Simulation summary

S solute at the Σ13 (431)/[-111] symmetrical tilt grain boundary of bcc Mo, one solute per 1.01 nm² of boundary area | r²SCAN (remark: this method missed its lab check) | segregation energy at the most stable site, relative to a substitutional site in bulk Mo (negative = favorable segregation): -2.10 eV